DFT results

r2SCAN+rVV10 predicts that rock-salt NdTe(100)/aragonite-type LaBO3(101) (remark: this method failed a lab check: work of separation) has a work of separation per unit area of 0.63 J m-2.
r2SCAN+rVV10 predicts that the interface between Sn(100) and MgWO4(−111) (wolframite structure) (remark: this method failed a lab check: a work of adhesion's change between two substrates) has an interface separation energy of 0.37 J m-2, a work of adhesion (capped at twice the metal surface energy) of 0.37 J m-2 and a wetting angle of 112 °.
a dielectric-dependent hybrid + SOC gives the BaSnO3/SrHfO3 heterojunction, coherently strained to (001)-oriented SrHfO3 (remark: this method failed a lab check: barrier for electrons) a conduction band step from BaSnO3 to SrHfO3 of 3.248 eV.
dielectric-dependent PBE0 predicts that amorphous La0.6Al0.4O1.5 in contact with GaAs (remark: a learned potential made the glass; this method failed its lab check) has a computed forbidden gap width of the dielectric of 5.967 eV.
r2SCAN+rVV10 with HSE06 band edges predicts that the tetragonal Ag2BaGeS4(001)/trirutile MgTa2O6(100) interface has a valence band step from MgTa2O6 to Ag2BaGeS4 of 2.57 eV and a conduction band step from MgTa2O6 to Ag2BaGeS4 of -0.25 eV.
r2SCAN+rVV10 gives tetragonal InGaAs2(100) [zincblende (110)]/tetragonal AlInAs2(112) [zincblende (110)], lattice match 4 a work of separation per unit interface area of 1.60 J m-2, a min. cross-interface atomic distance of 2.46 Å and an interface dipole potential step of 0.13 eV.
r2SCAN+rVV10 with HSE06 band edges gives C15 HfMo2(110) deposited on monoclinic Zn2V2O7(021) (remark: this method failed a lab check: a barrier's change between two metals on one substrate) a barrier height ΦBn of 0.35 eV and a barrier height ΦBp of 3.10 eV.
r2SCAN+rVV10 with HSE06 band edges gives I-43d Sc4C3(100) on P43212 ZnP2(001) a valence band step from ZnP2 to Sc4C3 of 1.36 eV and a conduction band step from ZnP2 to Sc4C3 of 0.21 eV.
r2SCAN+rVV10 predicts that Fd-3m ZrW2(100) on Fm-3m MgSe(100) has a smallest cross-interface atomic separation of 2.69 Å and an interface dipole barrier of 0.84 eV.
r2SCAN gives the 6H-SiC(000-1)/Pt3Zn interface an interfacial energy of -0.61 J m-2.
r2SCAN with hybrid band edges predicts that amorphous P2O5 on SiGe (remark: a learned potential made the glass; this method failed its lab check) has a CBO (P2O5 relative to SiGe) of 3.925 eV and a VBO (barrier for holes) of 4.102 eV.
r2SCAN+rVV10 predicts that the interface between Ag(001) and ZnO(11−20) (wurtzite structure) has an interfacial distance of 2.24 Å.